Calculated properties

At the DFT (PBEsol) level, Fe3NiSi2 [Amm2] shows a volume of 10.6 Å³/atom. At the DFT (PBE) level, SnSi5C6 [P3m1] shows a bulk modulus of 191 GPa.